r²SCAN run on Lu3Co2In4 (P-6) finished: formation energy = -0.39 eV per atom
r²SCAN run on β-cristobalite-type GeO2 (I-42d) finished: formation energy = -1.72 eV per atom [experimental value: GeO2 (phase not stated): formation enthalpy = -128.1 kcal/mol (298 K, apparently amorphous form, combustion calorimetry)]
GGA-PBE run on W-Al compound W2Al (P-3m1) finished: formation energy = 0.00 eV per atom
GGA-PBE run on Li-Ca-Y-Mg compound LiCaYMg (F-43m) finished: formation energy = 0.02 eV per atom
r2SCAN+U run on vanadium oxide V8O9 (P-1) finished: formation energy = -2.24 eV per atom
r²SCAN run on TlOCN (Ima2) finished: formation energy = -0.53 eV per atom
r2SCAN+U+rVV10 run on thallium iron chloride TlFeCl4 (I41/a) finished: formation energy = -1.11 eV per atom
r2SCAN+rVV10 run on Nb4SiSb2 (I4/mcm) finished: formation energy = -0.54 eV per atom
r²SCAN run on gadolinium palladium phosphide GdPdP (Pnma) finished: formation energy = -1.32 eV per atom
r²SCAN run on Ba-Hg compound Ba2Hg (P4/mmm) finished: formation energy = -0.41 eV per atom
r²SCAN run on LiMn3CrO8 (R3m) finished: formation energy = -2.14 eV per atom
r2SCAN+rVV10 run on thallium palladium telluride Tl2PdTe2 (Pbam) finished: formation energy = -0.36 eV per atom